crystal  space group  system  theory  result
LaCo<sub>3</sub>GeC  P6/mmm  treated as non-magnetic  r2SCAN  density 8.65 g/cm³; cohesive energy 5.11 eV/atom; states at Fermi level 0.266 per eV per atom
MnPd  P4/mmm  -  revTPSS  density 9.44 g/cm³; states at Fermi level 0.12 per eV per atom